Computed values

When Ga substituting for Sn in SnGe9 (space group R3m) (1 in 4) is calculated with PBEsol, the energy of substitution is -0.3 eV.

We ran PBEsol on C_N (3-fold site) in rhombohedral MgSiN₂ (space group R3m) (substitution level 1/14) (remark: doubtful: the moment doesn't fit the electron count, so bands are partly filled on this k-mesh) and found that its total spin moment per cell is 0.778 Bohr magnetons and its maximum site-projected spin moment is 0.108 Bohr magnetons.